Crystal, System, Functional, Remark, Result
a-SiO2 capped with 2.1 trimethylsiloxy and 2.1 OH groups per nm², "O atom (bonded to C and Si of the surface) of reacted atomic O (turned into CH3O (with CH3 from the slab, on Si)), θ = 0.69 nm⁻²", r²SCAN ΔSCF on r²SCAN+rVV10 geometries, "its lab check passed, but had no case like this; one small patch, and a learned potential made the glass; the surface is metastable, as it has a lower form; other products may be lower", binding energy E_b of the oxygen 1s level with respect to the vacuum level of the surface without adsorbates (calibrated to one measured line) 536.97 eV; O 1s BE shift from the substrate signal -0.62 eV; initial-state component of the O 1s binding energy shift with respect to the substrate line -0.84 eV; relaxation contribution to the O 1s chemical shift with respect to the substrate peak 0.22 eV
hydroxylated (001) surface of monoclinic HfO2 with 7.6 bridging OH groups per nm², "surface O atom (bonded to H and 2 Hf; donating an H bond to O; 0.3 Å below the adsorbate-free surface's top heavy atom) beside the adsorbed product of the step O-H* + O-HfCl3* → (O)2HfCl2* + HCl (earlier: HfCl4 binds at O-H and loses Cl as HCl), θ = 0.95 nm⁻²", r²SCAN ΔSCF on r²SCAN+rVV10 geometries, "its lab check passed, but had no case like this; the product may have lower forms", binding energy E_b of the oxygen 1s level with respect to the vacuum level of the surface without adsorbates (calibrated to one measured line) 536.21 eV; O 1s BE shift from the substrate signal 0.91 eV; initial-state component of the O 1s binding energy shift with respect to the substrate line 0.12 eV; relaxation contribution to the O 1s chemical shift with respect to the substrate peak 0.79 eV
"hydroxylated wurtzite ZnO(0001), with 5.6 bridging OH per nm²", "surface O atom (bonded to H and Zn; accepting an H bond from O; 0.2 Å above the adsorbate-free surface's top heavy atom) beside the adsorbed product of the step O-H* + SnBr4 → O-SnBr3* + HBr, coverage 0.92 per nm²", PBEsol ΔSCF on r²SCAN+rVV10 geometries, "its lab check passed, but had no case like this; the slab has an unscreened polarization field; the slab's own field lowers the top's lines by roughly 0.2 eV against the substrate's; the product may have lower forms", binding energy E_b of the oxygen 1s level with respect to the vacuum level of the surface without adsorbates (calibrated to one measured line) 534.37 eV; O 1s BE shift from the substrate signal 0.84 eV
amorphous Al2O3 with 7.2 OH per nm², "O atom (bonded to C and Hf, and to Al of the surface) of intact adsorbed Hf(OEt)4, coverage 0.45 per nm²", PBEsol ΔSCF on r²SCAN+rVV10 geometries, "its lab check passed, but had no case like this; one small patch, and a learned potential made the glass; the surface is metastable, as it has a lower form; a bond of the surface opens", binding energy E_b of the oxygen 1s level with respect to the vacuum level of the surface without adsorbates (calibrated to one measured line) 536.27 eV; O 1s BE shift from the substrate signal 0.23 eV